Simulation summary

Formula & System & Method & Remark & Activation barrier (from the adsorbed state) [eV] & Transition-state energy (relative to the separated reactants) [eV] & Reverse barrier (from the adsorbed products) [eV] \\
\hline
CH$_{3}$-passivated Si(111) with one CH$_{3}$ per outermost Si atom & etch step (*Si)3Si(CH3) + HF(g) → (*Si)3SiF + CH4(g) (HF replacing CH3), simulation box with 1.15 nm² in-plane area & HSE06-D3(BJ)//r2SCAN+rVV10 with a ωB97M-V cluster correction & r2SCAN+rVV10 missed its lab check on barriers & 2.12 & 2.00 & 3.48 \\